DFT results

Formula & Space group & Case & Theory & Remark & Result \\
\hline
Mo(110) with one threefold-site O atom per two top-layer Mo atoms (2×1 periodicity) & - & surface Mo atom (bonded to 2 O and 10 Mo, and to Cl of the adsorbate; 1.1 Å below the adsorbate-free surface's top heavy atom; one of 2 alike) beside intact adsorbed MoCl5, surface coverage 0.89 nm⁻² & RPBE ΔSCF on r²SCAN+rVV10 geometries & its lab check passed, but had no case like this; partly dissociated, with a bond stretched by over 18%; at best metastable, as a reacted form is lower & E$_B$(Mo 3d5/2) (E$_F$ = 0, calibrated to one experimental line) 228.28 eV; ΔBE(Mo 3d5/2) vs. the substrate peak 0.39 eV \\
adatom of O on free-standing puckered monolayer GeS & - & - & HSE06 & one charge is never the lowest in HSE06 (negative U); an unsure charge correction; such values missed their lab check & (−1/−2) level relative to the valence band maximum 1.88 eV; (−1/−2) level's depth below the conduction band minimum 0.58 eV; ε(-1/-2) vs. vacuum -3.72 eV \\
amorphous Al$_2$O$_3$ with 7.2 OH per 100 Å² of surface & - & reaction O-H* + SiMe3(OMe) → O-SiMe3* + MeOH (SiMe3(OMe) = methoxytrimethylsilane), surface cell area 1.11 nm², p = 10 Pa & transition-state theory on ωB97M-V//r²SCAN+rVV10 & not checked against measurements; one patch of a glass that a learned potential made; the slab has a lower form & E$_a$ for desorption of the gaseous product (Arrhenius, 250 °C) 0.71 eV; common logarithm of k$_{des}$ in s⁻¹ for the volatile product at 250 °C 11.1 \\
HCO adspecies on the Al termination of RuAl(100) & - & - & RPBE//rev-vdW-DF2 & the same calculation in rev-vdW-DF2 missed its lab check & formation energy E$_f$ with respect to gaseous CH$_4$, H$_2$O and H$_2$ 1.84 eV \\
rutile TiO$_2$ & - & $\mathrm{Ag_{Ti}}$ & HSE06 & - & minimum Ag–O interatomic distance in charge state +1 1.97 angstrom; distance of the Ag atom from the lattice site, charge +1 0.01 angstrom; minimum Ag–O interatomic distance in charge state 0 2.00 angstrom; distance of the Ag atom from the lattice site, charge 0 0.00 angstrom; minimum Ag–O interatomic distance in charge state -1 2.09 angstrom; distance of the Ag atom from the lattice site, charge -1 0.00 angstrom \\
β-Si$_3$N$_4$ & - & $\mathrm{O_{N}}$, 3-coordinate N site, mean N–Si bond length 1.73 Å, spin-only moments 0 μB (charge +1) and 1 μB (charge 0) & HISS & one charge is never the lowest (negative U); this method missed its lab check & (+1/0) level relative to the valence band maximum 4.70 eV; (+1/0) level's depth below the conduction band minimum 1.93 eV \\
ZrO$_2$ in the polar orthorhombic Pca2_1 phase & - & (111) thin film, +2% biaxial misfit strain, collective polarization reversal with O²⁻ moving across the cation layers, via space group Pbcm & r2SCAN & the same calculation in r2SCAN+rVV10 missed its lab check; real films switch at far lower fields & intrinsic switching field from the maximum slope of the energy path, forward 15.1 MV/cm; E$_c$,int from the path's maximum slope, backward direction 15.2 MV/cm \\
isolated neutral Al–Rh atom pair & - & projectile: Rh, target: Al at rest, energy: lab frame, scattering: classical, potential: repulsive part, state: lowest found & scalar-relativistic r²SCAN & not checked against measurements & elastic stopping cross section at 481 eV 564 eV Å²; elastic stopping cross section at 1444 eV 1040 eV Å²; elastic stopping cross section at 4814 eV 1720 eV Å²; elastic stopping cross section at 14442 eV 2480 eV Å² \\
Cu & Fm-3m & Cu vacancy at the intrinsic stacking fault on (111) & RPBE on r²SCAN geometries & not checked against measurements & ΔE$_{seg}$ (site adjacent to the fault plane, nearest position, negative = segregation favored) -0.009 eV \\
individual Au atom on a free-standing 1H-MoSe$_2$ monolayer in which O occupies one Se site of the upper Se plane & - & adsorbed from below & r²SCAN+rVV10 & - & q$_{Bader}$(Au) -0.06 e; m$_{Hirshfeld}$(Au) 0.53 μ_B; total magnetization 1 μ_B; minimum Au–Se distance 2.77 angstrom \\
AlAs & - & $\mathrm{O_{As}}$, growth conditions chosen to minimise the dopant's formation energy, chemical potentials of -5.51 eV (O) and -1.25 eV (As) referenced to the elements & r²SCAN with HSE06 band edges & not checked against measurements & formation energy in the +1 charge state with the Fermi level at the valence band maximum 1.80 eV; formation energy in the -1 charge state with the Fermi level at the valence band maximum 4.65 eV \\
CoSi$_2$ & Fm$\bar{3}$m, cubic & $\mathrm{Pt_{Co}}$, Δμ$_i$ ≤ 0 and vacancy E$_f$ ≥ 0 as the only bounds on the rich limits, no limits from other compounds & PBEsol on r²SCAN geometries & not checked against measurements & heat of solution of bulk platinum at the Co-rich limit 0.18 eV; heat of solution of bulk platinum at the Si-rich limit -1.55 eV \\